crystal  space group  case  method  remark  surface energy [J/m²]
orthorhombic Cu3AsSe4  Pmn21  (110) surface, 10.1 Å thick  DFT-HSE06  doubtful: it includes the strain energy of another functional's geometry  0.44
tetragonal HfTa4Si3  I4/mcm  (101) surface, 11.3 Å thick  PET-OMat-S (machine-learned potential)  -  1.92
In2AlAs2Sb  Cm  (010) surface, 10.8 Å film  optB86b-vdW  doubtful: it includes the strain energy of another functional's geometry  0.62
SrNi2Sb2  P4/nmm  (100) surface, 6.7 Å film  DFT-PBEsol  -  0.87
Au2Ni3Sn2  R-3m  (10-11) surface, 11.0 Å film  MACE-MPA-0 (machine-learned potential)  -  1.00
pyrite-type lead dioxide  -  (110) surface, 7.6 Å thick  DFT-HSE06  doubtful: it includes the strain energy of another functional's geometry  1.01
hexagonal YCuP  P-6m2  (11-20) surface, 11.7 Å thick  PET-OMat-S (machine-learned potential)  -  1.44
monoclinic In4Sn5  C2/m  (010) surface, 4.8 Å thick  DFT-HSE06  doubtful: it includes the strain energy of another functional's geometry  0.37
rhombohedral Pb4S2SeTe  R-3m  (10-10) surface, 6.2 Å thick  DFT-HSE06  -  0.34
tetragonal antiperovskite Cr3NAs  -  (100) surface, 5.3 Å thick  r2SCAN+rVV10  doubtful: the cells may be in different spin or electronic states, so their differences needn't come from the stated change  0.85
tetragonal HfPtPd2  I4/mmm  (100) surface, 7.9 Å thick  rev-vdW-DF2  doubtful: it includes the strain energy of another functional's geometry  2.26
Hf2Au8Zn  Immm  (001) surface, 12.7 Å film  N12  doubtful: it includes the strain energy of another functional's geometry  1.51
tetragonal NiAg2Zn5  I4/mmm  (100) surface, 8.0 Å thick  DFT-PBEsol  -  1.22
hexagonal Ba4IrCuZn2  P-6m2  (11-20) surface, 4.4 Å thick  HSEsol  doubtful: it includes the strain energy of another functional's geometry  0.47
trigonal Sc3HfC2Sb2  P3m1  (11-20) surface, 6.7 Å thick  DFT-PBEsol  -  1.63
rhombohedral WPt5  R32  (10-10) surface, 5.5 Å thick  DFT-PBEsol  -  2.48
B2 RhZn  -  (110) surface, 18.9 Å thick  DFT-HSE06  doubtful: it includes the strain energy of another functional's geometry  1.79
BaPd2Au4  I4/mmm  (100) surface, 10.5 Å film  DFT-PBEsol  -  0.98
orthorhombic BaHOBr  Pnma  (010) surface, 4.3 Å thick  PBEsol+D3  doubtful: it includes the strain energy of another functional's geometry  0.45
tetragonal LaCuNiGe2  I-4m2  (100) surface, 8.3 Å thick  PET-OMat-S (machine-learned potential)  -  1.16
rhombohedral Fe4Co3  R-3m  (0001) surface, 17.0 Å thick  DFT-HSE06  doubtful: it includes the strain energy of another functional's geometry  2.39
rhombohedral Pb2STe  R3m  (11-20) surface, 6.4 Å thick  r2SCAN+rVV10+SOC  doubtful: it includes the strain energy of another functional's geometry  0.40
Pb2CdSe3  P-3m1  (10-10) surface, 14.6 Å film  vdW-DF-C09  doubtful: it includes the strain energy of another functional's geometry  0.65
NbWB  Cmcm  (100) surface, 4.9 Å film  DFT-HSE06  doubtful: it includes the strain energy of another functional's geometry  4.36
tetragonal Ta5Mo  P4/mmm  (110) surface, 4.6 Å thick  DFT-PBEsol  -  2.74
monoclinic Pd3AuCu  C2/c  (001) surface, 8.9 Å thick  MS-PBEl  doubtful: it includes the strain energy of another functional's geometry  1.31
tetragonal WMo4Si3  I4/mcm  (101) surface, 6.6 Å thick  r2SCAN+SOC  doubtful: it includes the strain energy of another functional's geometry  2.44
tetragonal CoAu2Zn5  I4/mmm  (100) surface, 5.9 Å thick  r2SCAN+rVV10  doubtful: it includes the strain energy of another functional's geometry  1.49
tetragonal B2PAs  I-42d  (110) surface, 8.2 Å thick  DFT-HSE06  -  1.90
orthorhombic BeZn4Se3Te2  Imm2  (100) surface, 4.0 Å thick  DFT-PBEsol  -  0.31
tetragonal KHI2  I4/mcm  (100) surface, 11.8 Å thick  HSE12s  doubtful: it includes the strain energy of another functional's geometry  0.06
tetragonal Ir4Cu  I4/m  (101) surface, 9.6 Å thick  MACE-MPA-0 (machine-learned potential)  -  2.66